Calculated properties

According to DFT (PBE), phi-In2Ag(1 0 1) (space group I4/mcm, #140) (slab thickness = 4.4 Å) has a surface energy σ of 0.51 J/m².
At the PET-OMAD-S (machine-learned potential) level, the (11-20) surface of Ta2Nb2C3 (space group R3m) (7.8 Å film) shows a surface energy σ of 3.39 J/m².
According to DFT (PBE), NiZnTe2(10-10) (space group P-3m1, #164) (slab thickness = 11.0 Å) (remark: doubtful: it includes the strain energy of another functional's geometry) has a surface energy σ of 0.17 J/m².
According to DFT-LDA, the (010) surface of NbSn2 (space group Fddd) (9.9 Å film) (remark: doubtful: it includes the strain energy of another functional's geometry) has a surface energy σ of 1.40 J/m².